{"compound": "Sc4TiCd5", "space_group": "P4/mmm, no. 123", "system": "under biaxial strain of +1% in the (110) plane", "method": "rMS-RPBEl", "calculated band gap [eV]": 0.00}